amorphous indium zinc oxide with an atomic In:Zn ratio of 1:3, In atom (bonded to 4 O and 1 H; to 5 O without the defect; 1.87 Å from the defect) at an O vacancy holding two H (charge 0; as two H on metals; the missing O was bonded to 3 In and 1 Zn; nearest metals In at 1.7 Å, Zn at 2.3 Å, In at 2.4 Å, In at 2.7 Å and In at 3.6 Å) / LAK on r2SCAN geometries (remark: such values missed their lab check, which had only other elements; a learned potential made the glass; the sign means little, as η is near 1) / ¹¹⁵In NMR quadrupolar coupling parameter C_Q: -236 MHz